First-principles data

compound	theory	remark	result
amorphous Zn73Si27 oxide	r²SCAN+rVV10	a learned potential made the glass; this method failed its lab check; its conductivities tend to be low	Allen-Feldman thermal conductivity (100 K) 0.417 W/(m K); Allen-Feldman thermal conductivity (150 K) 0.524 W/(m K); Allen-Feldman thermal conductivity (200 K) 0.592 W/(m K); Allen-Feldman thermal conductivity (250 K) 0.638 W/(m K); Allen-Feldman thermal conductivity (400 K) 0.712 W/(m K); Allen-Feldman thermal conductivity (500 K) 0.736 W/(m K)
Se0.46Ge0.31S0.23 glass	r²SCAN+rVV10	a learned potential made the glass; this method failed its lab check; its conductivities tend to be low	Allen-Feldman thermal conductivity (600 K) 0.151 W/(m K)
Ge0.35As0.33Te0.32 glass	r²SCAN+rVV10	a learned potential made the glass; this method failed its lab check; its conductivities tend to be low	Allen-Feldman thermal conductivity (600 K) 0.169 W/(m K)
As0.4S0.35Te0.25 glass	r²SCAN+rVV10	a learned potential made the glass; this method failed its lab check; its conductivities tend to be low	Allen-Feldman thermal conductivity (600 K) 0.145 W/(m K)
In0.41Zn0.4Hf0.19O1.4 glass	r²SCAN+rVV10	a learned potential made the glass; this method failed its lab check; its conductivities tend to be low	Allen-Feldman thermal conductivity (600 K) 0.903 W/(m K)
Ta0.71Y0.29O2.21 glass	r²SCAN+rVV10	a learned potential made the glass; this method failed its lab check; its conductivities tend to be low	Allen-Feldman thermal conductivity (600 K) 0.828 W/(m K)
tin zinc oxide glass (Zn/(Sn+Zn) = 0.34)	r²SCAN+rVV10	a learned potential made the glass; this method failed its lab check; its conductivities tend to be low	Allen-Feldman thermal conductivity (100 K) 0.451 W/(m K); Allen-Feldman thermal conductivity (150 K) 0.599 W/(m K); Allen-Feldman thermal conductivity (200 K) 0.702 W/(m K); Allen-Feldman thermal conductivity (250 K) 0.773 W/(m K); Allen-Feldman thermal conductivity (400 K) 0.884 W/(m K); Allen-Feldman thermal conductivity (500 K) 0.917 W/(m K)
amorphous As29Se71	r²SCAN+rVV10	a learned potential made the glass; this method failed its lab check; its conductivities tend to be low	Allen-Feldman thermal conductivity (100 K) 0.131 W/(m K); Allen-Feldman thermal conductivity (150 K) 0.138 W/(m K); Allen-Feldman thermal conductivity (200 K) 0.142 W/(m K); Allen-Feldman thermal conductivity (250 K) 0.143 W/(m K); Allen-Feldman thermal conductivity (400 K) 0.145 W/(m K); Allen-Feldman thermal conductivity (500 K) 0.146 W/(m K)
Hf0.58Ti0.21Si0.11Y0.1O1.95 glass	r²SCAN+rVV10	a learned potential made the glass; this method failed its lab check; its conductivities tend to be low	Allen-Feldman thermal conductivity (100 K) 0.384 W/(m K); Allen-Feldman thermal conductivity (150 K) 0.538 W/(m K); Allen-Feldman thermal conductivity (200 K) 0.657 W/(m K); Allen-Feldman thermal conductivity (250 K) 0.744 W/(m K); Allen-Feldman thermal conductivity (400 K) 0.888 W/(m K); Allen-Feldman thermal conductivity (500 K) 0.934 W/(m K)
La0.59Si0.41O1.71 glass	r²SCAN+rVV10	a learned potential made the glass; this method failed its lab check; its conductivities tend to be low	Allen-Feldman thermal conductivity (600 K) 0.720 W/(m K)
indium tin oxide glass (Sn/(In+Sn) = 0.35)	r²SCAN+rVV10	a learned potential made the glass; this method failed its lab check; its conductivities tend to be low	Allen-Feldman thermal conductivity (100 K) 0.434 W/(m K); Allen-Feldman thermal conductivity (150 K) 0.570 W/(m K); Allen-Feldman thermal conductivity (200 K) 0.666 W/(m K); Allen-Feldman thermal conductivity (250 K) 0.732 W/(m K); Allen-Feldman thermal conductivity (400 K) 0.833 W/(m K); Allen-Feldman thermal conductivity (500 K) 0.863 W/(m K)
amorphous Sn7Se93	r²SCAN+rVV10	a learned potential made the glass; this method failed its lab check; its conductivities tend to be low	Allen-Feldman thermal conductivity (600 K) 0.133 W/(m K)
amorphous Hf56Sc44 oxide	r²SCAN+rVV10	a learned potential made the glass; this method failed its lab check; its conductivities tend to be low	Allen-Feldman thermal conductivity (100 K) 0.423 W/(m K); Allen-Feldman thermal conductivity (150 K) 0.608 W/(m K); Allen-Feldman thermal conductivity (200 K) 0.746 W/(m K); Allen-Feldman thermal conductivity (250 K) 0.844 W/(m K); Allen-Feldman thermal conductivity (400 K) 0.998 W/(m K); Allen-Feldman thermal conductivity (500 K) 1.04 W/(m K)
Ti0.62Nb0.23Sc0.1Zr0.05O2.06 glass	r²SCAN+rVV10	a learned potential made the glass; this method failed its lab check; its conductivities tend to be low	Allen-Feldman thermal conductivity (100 K) 0.508 W/(m K); Allen-Feldman thermal conductivity (150 K) 0.739 W/(m K); Allen-Feldman thermal conductivity (200 K) 0.906 W/(m K); Allen-Feldman thermal conductivity (250 K) 1.02 W/(m K); Allen-Feldman thermal conductivity (400 K) 1.22 W/(m K); Allen-Feldman thermal conductivity (500 K) 1.28 W/(m K)
As0.5Se0.33Ga0.17 glass	r²SCAN+rVV10	a learned potential made the glass; this method failed its lab check; its conductivities tend to be low	Allen-Feldman thermal conductivity (100 K) 0.162 W/(m K); Allen-Feldman thermal conductivity (150 K) 0.175 W/(m K); Allen-Feldman thermal conductivity (200 K) 0.181 W/(m K); Allen-Feldman thermal conductivity (250 K) 0.184 W/(m K); Allen-Feldman thermal conductivity (400 K) 0.187 W/(m K); Allen-Feldman thermal conductivity (500 K) 0.188 W/(m K)
Te0.77As0.23 glass	r²SCAN+rVV10	a learned potential made the glass; this method failed its lab check; its conductivities tend to be low	Allen-Feldman thermal conductivity (100 K) 0.129 W/(m K); Allen-Feldman thermal conductivity (150 K) 0.133 W/(m K); Allen-Feldman thermal conductivity (200 K) 0.135 W/(m K); Allen-Feldman thermal conductivity (250 K) 0.136 W/(m K); Allen-Feldman thermal conductivity (400 K) 0.136 W/(m K); Allen-Feldman thermal conductivity (500 K) 0.137 W/(m K)
silicon-tellurium-sulfur glass (30 at.% Si, 50 at.% Te and 20 at.% S)	r²SCAN+rVV10	a learned potential made the glass; this method failed its lab check; its conductivities tend to be low	Allen-Feldman thermal conductivity (600 K) 0.119 W/(m K)
amorphous Sb13As6Ge6Se75	r²SCAN+rVV10	a learned potential made the glass; this method failed its lab check; its conductivities tend to be low	Allen-Feldman thermal conductivity (600 K) 0.141 W/(m K)
silicon-boron-nitrogen glass (22 at.% Si, 42 at.% B and 36 at.% N, mass density 2.821 g cm⁻³)	r²SCAN+rVV10	a learned potential made the glass; this method failed its lab check; its conductivities tend to be low	Allen-Feldman thermal conductivity (100 K) 0.435 W/(m K); Allen-Feldman thermal conductivity (150 K) 0.719 W/(m K); Allen-Feldman thermal conductivity (200 K) 0.953 W/(m K); Allen-Feldman thermal conductivity (250 K) 1.14 W/(m K); Allen-Feldman thermal conductivity (400 K) 1.47 W/(m K); Allen-Feldman thermal conductivity (500 K) 1.59 W/(m K)
As0.4Te0.33Se0.27 glass	r²SCAN+rVV10	a learned potential made the glass; this method failed its lab check; its conductivities tend to be low	Allen-Feldman thermal conductivity (600 K) 0.135 W/(m K)
silicon calcium yttrium oxynitride glass (Si0.72Ca0.17Y0.11O0.562N0.809)	r²SCAN+rVV10	a learned potential made the glass; this method failed its lab check; its conductivities tend to be low	Allen-Feldman thermal conductivity (600 K) 1.18 W/(m K)
Se0.5Si0.39Te0.11 glass	r²SCAN+rVV10	a learned potential made the glass; this method failed its lab check; its conductivities tend to be low	Allen-Feldman thermal conductivity (600 K) 0.163 W/(m K)
zinc tin indium oxide glass (Sn/(Zn+Sn+In) = 0.22, In/(Zn+Sn+In) = 0.05)	r²SCAN+rVV10	a learned potential made the glass; this method failed its lab check; its conductivities tend to be low	Allen-Feldman thermal conductivity (100 K) 0.459 W/(m K); Allen-Feldman thermal conductivity (150 K) 0.595 W/(m K); Allen-Feldman thermal conductivity (200 K) 0.687 W/(m K); Allen-Feldman thermal conductivity (250 K) 0.749 W/(m K); Allen-Feldman thermal conductivity (400 K) 0.842 W/(m K); Allen-Feldman thermal conductivity (500 K) 0.870 W/(m K)
S0.34Se0.33Ge0.25Si0.08 glass	r²SCAN+rVV10	a learned potential made the glass; this method failed its lab check; its conductivities tend to be low	Allen-Feldman thermal conductivity (100 K) 0.147 W/(m K); Allen-Feldman thermal conductivity (150 K) 0.160 W/(m K); Allen-Feldman thermal conductivity (200 K) 0.166 W/(m K); Allen-Feldman thermal conductivity (250 K) 0.170 W/(m K); Allen-Feldman thermal conductivity (400 K) 0.175 W/(m K); Allen-Feldman thermal conductivity (500 K) 0.176 W/(m K)
amorphous Hf57Nb23Ti20 oxide	r²SCAN+rVV10	a learned potential made the glass; this method failed its lab check; its conductivities tend to be low	Allen-Feldman thermal conductivity (100 K) 0.394 W/(m K); Allen-Feldman thermal conductivity (150 K) 0.554 W/(m K); Allen-Feldman thermal conductivity (200 K) 0.678 W/(m K); Allen-Feldman thermal conductivity (250 K) 0.770 W/(m K); Allen-Feldman thermal conductivity (400 K) 0.926 W/(m K); Allen-Feldman thermal conductivity (500 K) 0.976 W/(m K)
Sn0.34Al0.32In0.2Ga0.14O1.67 glass	r²SCAN+rVV10	a learned potential made the glass; this method failed its lab check; its conductivities tend to be low	Allen-Feldman thermal conductivity (600 K) 0.989 W/(m K)
amorphous La65Al35 oxide	r²SCAN+rVV10	a learned potential made the glass; this method failed its lab check; its conductivities tend to be low	Allen-Feldman thermal conductivity (600 K) 0.829 W/(m K)
S0.5As0.33Ag0.17 glass	r²SCAN+rVV10	a learned potential made the glass; this method failed its lab check; its conductivities tend to be low	Allen-Feldman thermal conductivity (600 K) 0.214 W/(m K)
hafnium silicon zirconium oxynitride glass (Hf0.77Si0.15Zr0.08O0.959N0.694)	r²SCAN+rVV10	a learned potential made the glass; this method failed its lab check; its conductivities tend to be low	Allen-Feldman thermal conductivity (100 K) 0.377 W/(m K); Allen-Feldman thermal conductivity (150 K) 0.510 W/(m K); Allen-Feldman thermal conductivity (200 K) 0.614 W/(m K); Allen-Feldman thermal conductivity (250 K) 0.693 W/(m K); Allen-Feldman thermal conductivity (400 K) 0.826 W/(m K); Allen-Feldman thermal conductivity (500 K) 0.869 W/(m K)
silicon aluminum oxynitride glass (Si0.87Al0.13O0.175N1.173)	r²SCAN+rVV10	a learned potential made the glass; this method failed its lab check; its conductivities tend to be low	Allen-Feldman thermal conductivity (600 K) 1.81 W/(m K)
Te0.32Ge0.31Se0.3Sb0.07 glass	r²SCAN+rVV10	a learned potential made the glass; this method failed its lab check; its conductivities tend to be low	Allen-Feldman thermal conductivity (600 K) 0.145 W/(m K)
Zr0.5Ti0.33Bi0.17O1.92 glass	r²SCAN+rVV10	a learned potential made the glass; this method failed its lab check; its conductivities tend to be low	Allen-Feldman thermal conductivity (600 K) 1.09 W/(m K)